Computed values

- hcp elemental silver: revPBE (remark: doubtful: it includes the strain energy of another functional's geometry) energy relative to the fcc structure 0.33 meV/atom
- cubic argentous oxide in #224, (001) in-plane biaxial strain of -2.4%, no out-of-plane cell relaxation: DFT (PBE) mean distance to the nearest neighbour 2.052 Å, shortest distance from Ag to its first shell of neighbours 2.052 Å, longest distance from Ag to its first shell of neighbours 2.052 Å
- Cu₂H₂OS in #6, (001) biaxial strain, ε = -0.8%: DFT (PBE) lowest optical phonon at the zone centre (negative if imaginary) -92.44 cm⁻¹
- Cd4Se3Te in P3m1: WC (remark: doubtful: it includes the strain energy of another functional's geometry) energy of formation -0.48 eV per atom
- TiSnS₃Se in #156: MS2 (remark: doubtful: the gap is so narrow that the bands may be inverted) hole mass (harmonic mean over directions) 0.207 m_e
- SnSi₃C₂Ge₂ in #38: DFT (PBEsol) density of states within about 0.2 eV of the Fermi level 0.217 states/eV per atom
- In4Te2SeS in P3m1: SevenNet-l3i5+D3(BJ) (machine-learned potential) lowest optical phonon at the zone centre (negative if imaginary) 16.39 cm⁻¹
- LiBaP in #189: MACE-MPA-0 (machine-learned potential) energy of formation -0.84 eV per atom